HSE06 on r2SCAN geometries predicts that an In atom (neighbours O at 2.10, 2.12, 2.15, 2.23 and 2.36 Å; nearest metal Ga at 3.05 Å; 2.17 Å from the defect) with the most spin in its sphere at an O vacancy (charge +1; the missing O was bonded to 3 In and 1 Ga; nearest metals In at 2.1 Å, In at 2.2 Å, In at 2.3 Å, Ga at 2.3 Å and Ga at 3.3 Å) in non-crystalline InGaZnO4 (remark: a learned potential made the glass; it may ionize in a larger cell; this form is never the stable one in HSE06) has a s-orbital spin population in the atom's PAW sphere of 0.069 electrons, a p-orbital spin population in the atom's PAW sphere of 0.040 electrons and a d-projected spin population within the atomic PAW sphere of 0.008 electrons.